DFT results

Crystal  System  Theory  Remark  s-orbital spin population in the atom's PAW sphere [electrons]  n_p↑ − n_p↓ within the atomic PAW sphere [electrons]
a-InGaZnO₄ (cooling rate 3 K/ps)  O atom (neighbours Ga at 1.87 Å (which has 4 O), Zn at 2.13 Å (4 O), In at 2.27 Å (5 O), In at 2.53 Å (4 O); 1.94 Å from the defect) at an O vacancy (charge +1; the missing O was bonded to 2 In and 1 Zn; nearest metals In at 2.0 Å, In at 2.1 Å, Zn at 2.1 Å, Ga at 2.9 Å and Zn at 3.4 Å)  LAK on r2SCAN geometries  a learned potential made the glass; this form is never the stable one in HSE06  0.008  0.035